Calculated properties

HSE06 hybrid DFT gives orthorhombic lanthanum iron oxide La$_3$FeO$_6$ (Cmc2$_1$, No. 36) a calculated lowest direct bandgap of 4.70 eV.
r2SCAN meta-GGA gives K3CaIrO6 (R-3c) a bare plasma frequency ω$_{pl}$ of 0.79 eV, a v$_F$,rms of 0.73 ×10⁵ m/s, a λ × ρ$_0$ of 68.7 ×10⁻¹⁶ Ω m², a min. plasma freq. of 0.53 eV, a largest principal plasma frequency of 1.14 eV and a resistivity scaling figure of merit ρλ for the best axis of 41.1 ×10⁻¹⁶ Ω m².
r2SCAN meta-GGA gives tetragonal Ca$_2$CuO$_2$F$_2$ (I4/mmm, No. 139) an avg. spin mag. moment per Cu (own + induced) of 0.57 μ_B.
HSE06 hybrid DFT gives PrYbSe3 (Cmcm) (remark: 4f levels left out) a calculated lowest direct bandgap of 1.20 eV.
r²SCAN+rVV10 predicts that monoclinic C$_{12}$H$_{17}$KO (P2$_1$, No. 4) (remark: elastically unstable) has a single-crystal elastic constant C11 of 11.8 GPa, a single-crystal elastic constant C12 of 8.4 GPa, a single-crystal elastic constant C13 of 4.6 GPa, a single-crystal elastic constant C22 of 16.7 GPa, a single-crystal elastic constant C23 of 1.6 GPa and a single-crystal elastic constant C33 of 19.3 GPa.
r2SCAN meta-GGA predicts that cubic Nb$_6$FeIn intermetallic (Pm$\bar{3}$, No. 200) has a magnetic moment per atom of 0.00 Bohr magnetons per atom.
r2SCAN meta-GGA gives orthorhombic KAgCO$_3$ (Ibca, No. 73) a r2SCAN E$_g$ w/o SOC of 2.68 eV.
r²SCAN+U predicts that CaNi2O4 (P2/c) has a single-crystal elastic constant C11 of 225 GPa, a single-crystal elastic constant C12 of 116 GPa, a single-crystal elastic constant C13 of 67.4 GPa, a single-crystal elastic constant C22 of 273 GPa, a single-crystal elastic constant C23 of 66.6 GPa and a single-crystal elastic constant C33 of 257 GPa.
r2SCAN meta-GGA predicts that orthorhombic strontium nickel palladium arsenide Sr$_2$NiPdAs$_4$ (Amm2, No. 38) has an average volume per atom of 21.1 Å^3/atom.
r2SCAN meta-GGA predicts that Ca6MgAg2 (Immm) has a modulus of rigidity of 11.1 GPa, a modulus of elasticity in tension of 29.2 GPa, a Poisson's ratio ν of 0.31, a calculated density of 2.69 g/cm3, a bulk modulus −V(∂P/∂V) of 25.9 GPa and an A^U of 0.07.
r2SCAN meta-GGA predicts that monoclinic Ag$_8$TeSe$_2$ (Cm, No. 8) has a mean Bader effective charge Q$_B$ of Ag of 0.19 e, a mean Bader effective charge Q$_B$ of Te of -0.30 e and a mean Bader effective charge Q$_B$ of Se of -0.61 e.
r2SCAN meta-GGA gives orthorhombic MgRhZn intermetallic (Imma, No. 74) a heat of formation of -0.44 eV per atom.